Calculations on tetragonal BaAlAgGe2 (barium aluminum silver germanide) [I-4m2, #119] (on the lattice of BaMgAgGe2) with DFT (r2SCAN) yield a D(E) averaged from about 0.2 eV below to about 0.2 eV above EF of 0.359 states/eV per atom, an isotropically averaged Drude plasma energy of 2.815 eV, a bare in-plane plasma frequency ωp,ab of 2.856 eV, an unscreened plasma frequency along c of 2.732 eV, a bulk resistivity × MFP, directional mean of 31.77 10⁻¹⁶ Ω m² and an in-plane ρλ product of 30.76 10⁻¹⁶ Ω m². With DFT (PBEsol), we obtain for orthorhombic intermetallic NbAl [Cmmm, #65] an enthalpy of formation of -0.30 eV per atom. Calculations on triclinic InSr2NaI5Br [P1, #1] with MACE-MPA-0 (machine-learned potential) yield an isotropic aggregate VS of 1.123 km s⁻¹ and a Debye temperature from elastic constants of 105.6 K. Calculations on cubic intermetallic BaCd2 [Fd-3m, #227] with LAK yield an enthalpy of formation of -0.31 eV per atom.